At the LDA level, layered hexagonal (held flat) Ga0.75Sc0.25N with La on 8.33% of the cation sites (stress-free, one quasi-random Ga32Sc12La4N48 cell) (remark: not checked against measurements) shows a lattice parameter a of 3.466 Å and a c of 4.612 Å.
At the r2SCAN+rVV10 with PBEsol's Born charges and ε∞ level, perovskite BaTiO3 with 1 Ga for Ti and 1 Nb for Ti in 8 formula units (lowest arrangement found, stress-free, space group Cm, pseudocubic axes a ≤ b ≤ c, single domain at 0 K and fixed strain) (remark: this method missed its lab check; the cell is polar, so this may be a frozen ferroelectric's response) shows a mean static relative permittivity of 64.8, a static κ along the a axis of 78.6, a static permittivity in the b direction of 78.6 and a total (ionic + electronic) dielectric constant in the c direction of 37.3.
At the r2SCAN+rVV10 level, a Pca2_1 HfO2 (101) slab in vacuum (7 cation layers) (bare slab, polar direction along c) (remark: not checked against measurements; includes the effect of the field from its faces' net charge; it may have no barrier to the lower form; only metastable) shows a surface excess energy per unit area relative to the parent crystal, averaged over both sides of 2.335 J/m2, an energy measured from that of the bulk P21/c monoclinic structure of 802.4 meV per cation and a ΔE above the lowest-energy configuration found for the same film of 8 meV per cation.
According to RPBE//rev-vdW-DF2, the reaction cyclo[C(CHC)CHCHCHCH]* + O* → cyclo[C(CC)CHCHCHCH]* + OH* on Mo(110) has an activation energy relative to the separately adsorbed reactants of 1.95 eV.
At the RPBE level, the fcc Cu Σ13 (320)[001] symmetric tilt grain boundary containing O (A = 0.69 nm² per solute) (remark: only its sign in r2SCAN was checked against measurements) shows a change in ideal work of separation per segregant atom, Rice-Wang thermodynamic model, segregant remaining at its as-fractured site (negative if embrittling) of -0.64 eV.
At the LC-ωPBE-D3(BJ)/SMD//B3LYP-D4 level, the Ge-O bond-breaking step for Ge (cluster model Ge(GeH3)3-OH) reacting with H3PO4 in water (3 extra explicit H2O, [etchant] = 1 M, associative pathway) (remark: this method missed its lab check; rough, as its top isn't a saddle) shows a largest free energy barrier at 25 °C measured from the reactants or any preceding minimum of 47.8 kJ/mol and a base-10 logarithm of the per-bond Eyring rate in s⁻¹ at 25 °C and an etchant concentration of 1 mol L⁻¹ of 4.4.
According to PBEsol + Boltzmann transport with a constant mean free path, Li3Al2 [R-3m, no. 166] (r2SCAN-relaxed structure) (remark: the same calculation in r2SCAN missed its lab check) has a Hall carrier concentration nH at 295 K (from the magnitude of the mean RH) of 1.66 ×10²² cm⁻³ and a 295 K Hall mobility per nm of MFP of 2.24 cm² V⁻¹ s⁻¹.
According to a collision-limit estimate on r2SCAN-D4//PBE0-D3(BJ), the gas-phase reaction Mn(Me-amd)2 → Mn(Me-amd) + Me-amd (Me-amd: N,N'-dimethylacetamidinato) (remark: not checked against measurements) has a log10 k∞ (s⁻¹), upper bound, 200 °C of -19.6, a log10 k∞ (s⁻¹), upper bound, 300 °C of -12.7 and a log10 k∞ (s⁻¹), upper bound, 400 °C of -7.9.
At the ωB97X-D3(BJ) level, gaseous GaFBr⁻ (singlet, anion of: bromofluorogallium) shows a vibrational zero-point energy of 0.051 eV.
At the HSE06 level, the wurtzite polymorph of Al0.67Sc0.33N with P substituting for 4.17 of every 100 anions (zero pressure, one Al32Sc16P2N46 SQS) shows a static k value perpendicular to the c-axis at fixed strain of 9.65 and a static relative permittivity εr along c at constant strain of 12.68.
According to binary-encounter-Bethe (BEB) theory on Hartree-Fock orbitals with an ωB97M-V threshold, gaseous NbH (name: niobium monohydride) (remark: not checked against measurements; Hartree-Fock's electronic state may differ from DFT's) has a total electron impact ionisation cross-section at 8 eV of 0.272 Å², a total electron impact ionisation cross-section at 10 eV of 0.890 Å², a total electron impact ionisation cross-section at 12 eV of 1.96 Å², a total electron impact ionisation cross-section at 15 eV of 3.37 Å², a total electron impact ionisation cross-section at 20 eV of 4.95 Å² and a total electron impact ionisation cross-section at 30 eV of 6.41 Å².
According to harmonic transition-state theory on r2SCAN+rVV10//rev-vdW-DF2, the reaction NiH(tmeda)Cl* + H* → Ni(tmeda)Cl* + H2* on Al/Ni-terminated NiAl(110) (tmeda: tetramethylethylenediamine) (remark: the same calculation in rev-vdW-DF2 missed its lab check on barriers; only an estimate, as no saddle converged; further bonds break past the saddle) has a log10 of the forward rate constant in s⁻¹ at 200 °C, per site at unit coverages of 2.3, a log10 of the forward rate constant in s⁻¹ at 300 °C, per site at unit coverages of 4.4, a log10 of the forward rate constant in s⁻¹ at 400 °C, per site at unit coverages of 5.9 and a lg(k_rev/s⁻¹) at 300 °C, site-normalised, unit coverages of 9.9.